Q: What does DFT-HSE06 give for the (010) surface of Al3Cu2Sr4 in C2/m, no. 12 (8.0 Å film)?
A: The work function is 2.50 eV.

Q: What does DFT-HSE06 give for the (110) surface of Al5Sc4Ba in P4/mmm, no. 123 (9.8 Å film)?
A: The work function is 3.02 eV.

Q: What does SG4 give for a (110)-oriented slab of GaRuMg (about 14 Å thick, with Al for the outermost Ga)?
A: The work function is 4.22 eV.

Q: What does DFT-HSE06 give for the (11-20) surface of LaNiSi2 in R-3m (5.9 Å film)?
A: The work function is 3.56 eV.